First-principles data

[r²SCAN] non-crystalline In–Ga–Zn oxide with [In]:[Ga]:[Zn] = 3:1:2, O atom (bonded to 1 In, 1 Ga and 1 Zn; 2.89 Å from the defect) at an O vacancy holding one H (charge +1; as H on metal; the missing O was bonded to 3 In and 1 Ga; nearest metals Ga at 1.9 Å, In at 2.2 Å, In at 2.3 Å, In at 2.7 Å and Zn at 3.0 Å) (remark: such values missed their lab check; a learned potential made the glass): NQCC C_Q for ¹⁷O = 5.86 MHz, ηQ = 0.30
[LAK on r2SCAN geometries] amorphous indium-gallium oxide (1:1 In:Ga), O atom (bonded to 2 In and 2 Ga at 1.88 to 2.35 Å), defect-free, quenched sample 6 (remark: such values missed their lab check; a learned potential made the glass): NQCC C_Q for ¹⁷O = -1.99 MHz
[LAK on r2SCAN geometries] amorphous indium-zinc oxide (1:3 In:Zn), O atom (bonded to 2 In and 2 Zn at 2.03 to 2.28 Å), defect-free, quenched sample 6 (remark: such values missed their lab check; a learned potential made the glass): NQCC C_Q for ¹⁷O = 2.26 MHz
[LAK on r2SCAN geometries] non-crystalline In–Ga–Zn oxide with [In]:[Ga]:[Zn] = 4:1:1, O atom (bonded to 2 In and 1 Ga; 3.51 Å from the defect) at interstitial H (charge -1; as a hydroxyl; nearest metals Zn at 2.4 Å, In at 2.6 Å, In at 2.7 Å, In at 3.0 Å and In at 3.3 Å) (remark: such values missed their lab check; a learned potential made the glass; metals trap two of the electrons, and in HSE06 such forms are almost never as stable as charge +1; includes a lasting rearrangement of the glass): NQCC C_Q for ¹⁷O = 4.48 MHz
[r²SCAN] amorphous gallium-zinc oxide (1:5 Ga:Zn), O atom (bonded to 1 Ga and 2 Zn; 3.02 Å from the defect) at interstitial H (charge +1; as a hydroxyl; nearest metals Zn at 2.4 Å, Ga at 2.5 Å, Zn at 2.6 Å, Ga at 2.6 Å and Zn at 2.8 Å) (remark: such values missed their lab check; a learned potential made the glass): NQCC C_Q for ¹⁷O = 3.62 MHz, ηQ = 0.71
[LAK on r2SCAN geometries] glassy Ga2O3, O atom (bonded to 3 Ga at 1.84 to 1.94 Å), defect-free, quenched sample 8 (remark: such values missed their lab check; a learned potential made the glass): NQCC C_Q for ¹⁷O = 5.89 MHz
[r²SCAN] non-crystalline In–Ga–Zn oxide with [In]:[Ga]:[Zn] = 1:4:1, O atom (bonded to 2 Ga and 1 Zn; 3.54 Å from the defect) at interstitial H (charge -1; as H on metal; nearest metals Ga at 1.7 Å, Zn at 1.9 Å, Ga at 2.5 Å, Ga at 2.6 Å and Ga at 3.2 Å) (remark: such values missed their lab check; a learned potential made the glass; usually not the lowest form at this charge): NQCC C_Q for ¹⁷O = 4.87 MHz, ηQ = 0.70
[r2SCAN with semicore states] non-crystalline In–Ga–Zn oxide with [In]:[Ga]:[Zn] = 5:1:6, O atom (bonded to 3 In and 1 Zn at 1.96 to 2.25 Å), defect-free, quenched sample 6 (remark: such values missed their lab check; a learned potential made the glass): NQCC C_Q for ¹⁷O = -1.98 MHz
[r2SCAN with semicore states] glassy In2O3, O atom (bonded to 4 In at 2.10 to 2.23 Å), defect-free, quenched sample 7 (remark: such values missed their lab check; a learned potential made the glass): NQCC C_Q for ¹⁷O = 4.49 MHz
[r2SCAN with semicore states] amorphous indium-gallium oxide (2:1 In:Ga), O atom (bonded to 1 In and 2 Ga at 1.92 to 2.06 Å), defect-free, quenched sample 5 (remark: such values missed their lab check; a learned potential made the glass): NQCC C_Q for ¹⁷O = 6.20 MHz
[r²SCAN] amorphous indium-gallium oxide (1:2 In:Ga), O atom (bonded to 1 In and 2 Ga; 2.97 Å from the defect) at interstitial H (charge +1; as a hydroxyl; nearest metals Ga at 2.4 Å, Ga at 2.4 Å, Ga at 3.0 Å, Ga at 3.1 Å and In at 3.4 Å) (remark: such values missed their lab check; a learned potential made the glass): NQCC C_Q for ¹⁷O = 4.57 MHz, ηQ = 0.80
[LAK on r2SCAN geometries] non-crystalline In–Ga–Zn oxide with [In]:[Ga]:[Zn] = 1:1:4, O atom (bonded to 2 Ga and 1 Zn; 3.16 Å from the defect) at an O vacancy (charge +2; the missing O was bonded to 1 Ga and 2 Zn; nearest metals Zn at 2.1 Å, Zn at 2.3 Å, Ga at 2.9 Å, Zn at 3.1 Å and Zn at 3.2 Å) (remark: such values missed their lab check; a learned potential made the glass): NQCC C_Q for ¹⁷O = 4.10 MHz